Calculated properties

Calculations on a (100) slab of CoPt4Ni4 (space group I4/mmm, tetragonal) (d_slab = 7.9 Å) with MACE-MPA-0 (machine-learned potential) yield a surface energy of 2.12 J/m².

Calculations on a (010) slab of Ca2Ni (space group Pnma, orthorhombic) (d_slab = 9.9 Å) with DFT-r2SCAN yield a surface energy of 0.79 J/m².

With DFT-r2SCAN, we obtain for the (10-10) surface of La2PtAs2 (space group P63/mmc) (7.5 Å film) a surface energy of 1.29 J/m².

With optPBE-vdW, we obtain for Hf4Zr3C2N5 (space group Cm, monoclinic) a density of states within about 0.4 eV of the Fermi level of 0.279 states/eV per atom.